Calculated properties

At the r2SCAN+D3(BJ)-ATM level, AlCuS₂ in P6₃/mmc, hexagonal (+2.4% uniaxial strain along [11-20], other dimensions held) shows a lowest optical phonon at the zone centre (negative if imaginary) of 26.34 cm⁻¹, a mean electronic relative permittivity of 6.214 and a long-wavelength refractive index (mean over directions) of 2.493. Experimentally, unstrained AlCuS2 (chalcopyrite, I-42d) has a refractive index of 2.4.

According to SevenNet-l3i5 (machine-learned potential), BiCsSTe in R3m, rhombohedral has a lowest optical phonon at the zone centre (negative if imaginary) of 32.36 cm⁻¹.

According to PET-MAD-S 1.6 (machine-learned potential), In5AlAs3Bi3 in P3m1 has a lowest optical phonon at the zone centre (negative if imaginary) of 21.95 cm⁻¹.

At the optB88-vdW level, Ni₂LiP₂ in I4/mmm, tetragonal (+4.5% biaxial strain in the (001) plane) shows a lowest optical phonon at the zone centre (negative if imaginary) of 96.57 cm⁻¹.

At the PET-OMAD-S+D3(BJ) (machine-learned potential) level, H3BOF4 in P-1 (at 3 GPa) shows a lowest optical phonon at the zone centre (negative if imaginary) of 85.77 cm⁻¹.

According to PET-MAD-S 1.6 (machine-learned potential), AuScS₂ in R3̄m, rhombohedral has a lowest optical phonon at the zone centre (negative if imaginary) of 77.38 cm⁻¹.

At the PET-OMAD-S (machine-learned potential) level, LaCsSeTe in R3m, rhombohedral shows a lowest optical phonon at the zone centre (negative if imaginary) of 51.83 cm⁻¹, a mean lattice thermal conductivity at 300 K of 1.328 W/(m K), a lattice thermal conductivity across the c axis at 300 K of 1.371 W/(m K), a lattice thermal conductivity along the c axis at 300 K of 1.243 W/(m K) and a mean lattice thermal conductivity at 300 K with a single isotope of each element of 1.332 W/(m K).

According to r²SCAN, TaScMg₂O₆ in R3, rhombohedral (+0.75% biaxial strain in the (0001) plane) has a lowest optical phonon at the zone centre (negative if imaginary) of 195.1 cm⁻¹, a mean electronic relative permittivity of 4.008, a long-wavelength refractive index (mean over directions) of 2.002 and a birefringence (extraordinary less ordinary index) of -0.039.